Simulation summary

* reaction Ta(CH3NCH2)(N(CH3)2)* → Ta(N(CH3)2)* + CH3NCH2* on N-terminated ε-TaN(10-11): rev-vdW-DF2 Ta-N distance in the transition state (breaking bond) 2.95 Å, magnitude of the transition state's imaginary frequency (rigid slab) 118 cm-1, net Bader charge on the adsorbate in the transition state -0.77 e, zero-point correction to the forward barrier -0.02 eV